Computed values

crystal, system, functional, remark, result
Si₃₆.₉Mg₃.₆O₂₃.₈N₃₅.₇ glass, -, r²SCAN+rVV10, a learned potential made the glass, k_min(300 K) in the Cahill-Pohl model 1.5 W/m·K; high-temperature minimum thermal conductivity (Cahill model) 2.0 W/m·K; longitudinal sound velocity 8.64 km/s; shear wave velocity 5.02 km/s
"germanium-silicon-antimony-selenium glass (8 at.% Ge, 8 at.% Si, 17 at.% Sb and 67 at.% Se)", -, a learned potential, -, density ρ 4.334 g/cm3; atom density 31.961 atoms/nm³
Ga₂O₃ glass, "Mg interstitial (Mgᵢ), arithmetic mean over sites", HSE06 hybrid DFT, this method failed its lab check; a learned potential made the glass; only 2 of 6 sites gave a value, transition level ε(+2/+1) measured from the VBM 3.85 eV; transition level ε(+2/+1) measured down from the CBM -0.05 eV; transition level ε(+1/0) measured from the VBM 3.31 eV; transition level ε(+1/0) measured down from the CBM 0.48 eV
In₁₄.₁Sn₁₃.₅W₆.₁O₆₆.₃ glass, -, r²SCAN+rVV10, a learned potential made the glass, isochoric specific heat capacity from harmonic phonons at 100 K 0.156 kJ/(kg K); isochoric specific heat capacity from harmonic phonons at 150 K 0.226 kJ/(kg K); isochoric specific heat capacity from harmonic phonons at 200 K 0.280 kJ/(kg K); isochoric specific heat capacity from harmonic phonons at 250 K 0.320 kJ/(kg K); isochoric specific heat capacity from harmonic phonons at 300 K 0.350 kJ/(kg K); isochoric specific heat capacity from harmonic phonons at 400 K 0.389 kJ/(kg K)
Al₃NO₃ glass, substitutional Ge impurity at the Al site (Ge_Al), HSE06 hybrid DFT, this method failed its lab check in oxides; a learned potential made the glass, standard deviation over sites of the +1/0 transition level above the valence band edge 0.57 eV; standard deviation over sites of the 0/-1 transition level above the valence band edge 0.48 eV; standard deviation over sites of the +1/-1 transition level above the valence band edge 0.44 eV
Si₂₇.₅Na₁₁.₈O₆₀.₈ glass, -, r2SCAN meta-GGA, a learned potential made the glass, DC dielectric constant 5.093
"silver-antimony-selenium glass (15 at.% Ag, 35 at.% Sb and 50 at.% Se)", -, r²SCAN+rVV10, a learned potential made the glass; its conductivities tend to be high, k_min(300 K) in the Cahill-Pohl model 0.30 W/m·K; high-temperature minimum thermal conductivity (Cahill model) 0.30 W/m·K; longitudinal sound velocity 2.47 km/s; shear wave velocity 1.26 km/s
"SiC:H glass (44 at.% Si, 21 at.% C and 35 at.% H, 1.864 g/cm3)", -, r²SCAN+rVV10, a learned potential made the glass; the alloy has partly unmixed, calculated pressure -0.9 GPa